DFT results

[r²SCAN+SOC] (11-20)-oriented CaZrP2 surface (R3m), film thickness 3.8 Å: electron affinity = 3.6 eV
[DFT-LDA] (010)-oriented Cd2OS surface (Cm), film thickness 3.9 Å: electron affinity = 4.4 eV
[GGA-PBEsol] (100)-oriented Cd6SSe4Te surface (C2), film thickness 12.9 Å: electron affinity = 4.5 eV
[HSE] (010)-oriented CuMoO4-III surface, film thickness 9.7 Å (remark: not the ground state): electron affinity = 5.3 eV
[optB88-vdW] ZrSn4S2Se8 (Cm), sheet, 2 layers: electron affinity = 5.8 eV
[MS0] Mg2SeTe (R-3m), (11-20) surface, 10.0 Å film: electron affinity = 3.9 eV
[r²SCAN] MoSTe, freestanding sheet: electron affinity = 4.1 eV
[r²SCAN] (100)-oriented Al5P4Sb surface (I-4), film thickness 8.8 Å: electron affinity = 4.5 eV